Calculated properties

Br2Cs4FH [No. 65] / PBE (remark: doubtful) / direction-averaged hole mass m$_{h}$ (harmonic mean): 6.511 m0
GeSi$_{2}$O$_{6}$ [C222], under an applied pressure of 12 GPa / PBE (remark: doubtful) / direction-averaged hole mass m$_{h}$ (harmonic mean): 2.247 m0
K$_{3}$Cu$_{3}$As$_{2}$ [R$\bar{3}$m], +3% (0001) biaxial strain / LDA (remark: doubtful) / direction-averaged hole mass m$_{h}$ (harmonic mean): 0.886 m0
Ba$_{2}$TiSnO$_{6}$ [P4/mmm], uniaxial [001] strain of -1.2% / r²SCAN (remark: doubtful) / direction-averaged hole mass m$_{h}$ (harmonic mean): 1.157 m0
Mg$_{2}$AlVO$_{6}$ [Cc] / PBE / direction-averaged hole mass m$_{h}$ (harmonic mean): 3.011 m0
ordered SnS$_{1.75}$Se$_{0.25}$ [R3m], uniaxial [0001] strain of +2% / PBE (remark: doubtful) / direction-averaged hole mass m$_{h}$ (harmonic mean): 0.938 m0
Cd$_{2}$MgZnSe$_{4}$ [P222$_{1}$] / PBEsol / direction-averaged hole mass m$_{h}$ (harmonic mean): 0.259 m0
ordered ZnSe$_{0.5}$Te$_{0.5}$ [P3m1] / PBE+D3 / direction-averaged hole mass m$_{h}$ (harmonic mean): 0.218 m0 / isotropic shear modulus μ (Hill approximation): 20.67 GPa / E$_{VRH}$: 54.52 GPa / C$_{11}$: 78.29 GPa / C$_{12}$: 39.03 GPa
lithium hydroxide (LiOH) [P4/nmm], -2% (001) biaxial strain / LDA / direction-averaged hole mass m$_{h}$ (harmonic mean): 1.637 m0 / total energy per atom referenced to zero strain: 1.861 meV per atom / average in-plane stress (tensile positive): -1.862 GPa
silver tetrachloroaluminate (AgAlCl$_{4}$) [P$\bar{4}$2c] / PBEsol / direction-averaged hole mass m$_{h}$ (harmonic mean): 1.603 m0 / isotropic shear modulus μ (Hill approximation): 2.56 GPa / E$_{VRH}$: 6.94 GPa / C$_{11}$: 10.23 GPa / C$_{12}$: 4.48 GPa
ordered Ge$_{0.4}$Si$_{0.6}$ [C2/m] / LAK / direction-averaged hole mass m$_{h}$ (harmonic mean): 0.190 m0
CaAl$_{2}$ZrO$_{6}$ [I$\bar{4}$2m] / PBE / direction-averaged hole mass m$_{h}$ (harmonic mean): 1.045 m0
GaBN2 [P3m1] / PBEsol / direction-averaged hole mass m$_{h}$ (harmonic mean): 0.710 m0 / isotropic shear modulus μ (Hill approximation): 138.4 GPa / E$_{VRH}$: 349.6 GPa / C$_{11}$: 400.4 GPa / C$_{12}$: 163.2 GPa
AlTaO4 [Pbcn], +1% biaxial strain in the (001) plane / PBEsol / direction-averaged hole mass m$_{h}$ (harmonic mean): 1.443 m0 / total energy per atom referenced to zero strain: 2.453 meV per atom / average in-plane stress (tensile positive): 4.179 GPa
ordered Ge$_{0.25}$Si$_{0.75}$O$_{2}$ [P2/m] / r²SCAN / direction-averaged hole mass m$_{h}$ (harmonic mean): 1.258 m0
Ruddlesden-Popper strontium orthostannate [I4/mmm], under biaxial strain of +1% in the (001) plane, other dimensions fixed / PBEsol / direction-averaged hole mass m$_{h}$ (harmonic mean): 1.311 m0 / total energy per atom referenced to zero strain: 2.122 meV per atom / average in-plane stress (tensile positive): 2.555 GPa